PBE+D4 predicts that Al2PAs in #160 has an elastic Debye temperature θD of 455.3 K.